Computed values

compound & space group & system & theory & distance between As and its closest neighboring atom at the core, charge 0 [Å] & Löwdin charge on As at the dislocation core in charge state 0 [e] & core-centre distance of the minimum-energy site, charge 0 [Å] & excess Voronoi volume of its most stable site in the clean dislocation core, for charge state 0 [%] \\
\hline
gallium phosphide & No. 216 & As substituting for Ga at an undissociated screw dislocation, Burgers vector 1/2⟨110⟩, line along ⟨110⟩, core structure: glide set, reconstructed with a double period, one defect per 15.4 Å of line & r²SCAN & 2.34 & 0.19 & 1.2 & 8.1 \\